crystal	symmetry	case	theory	result
iron palladium phosphide (FePdP)	P4/nmm	-	PBEsol+DMFT	largest local d moment surviving at long times in the paramagnet 0.433 μB; max. instantaneous d moment 1.701 μB; ratio of the quasiparticle effective mass to the band mass 1.481
Pd4Al7Co	Amm2	middle pair	PBEsol+DMFT	largest local d moment surviving at long times in the paramagnet 1.450 μB; max. instantaneous d moment 1.820 μB
magnesium titanium nitride (MgTiN2)	R-3m	(11-20) surface, 7.5 Å thick layer	PBEsol+DMFT	largest local d moment surviving at long times in the paramagnet 0.065 μB; max. instantaneous d moment 1.376 μB
Ti2MnPt2PdAl2	P-4m2	-	PBEsol+DMFT	largest local d moment surviving at long times in the paramagnet 0.510 μB; max. instantaneous d moment 1.956 μB